Crystal	Space group	System	Theory	Remark	¹⁷O HFC principal value Aii (lowest in magnitude) [MHz]	Intermediate-magnitude principal value of the ¹⁷O hyperfine tensor [MHz]	Largest-magnitude principal value of the ¹⁷O hyperfine tensor [MHz]	Core spin-polarisation contribution to A_iso(¹⁷O) [MHz]
HfO2	Pca21	Zr on Hf's site next to Zr on Hf's site, charge -1, spin 1/2, about C1 symmetry, nucleus: O with 2 Hf at 2.11 to 2.12 Å and 2 Zr at 2.20 to 2.26 Å, 2.2 Å from the atom with the most spin	DFT-HSE06	the electron may be partly the host's own	-0.27	0.87	-18.0	3.55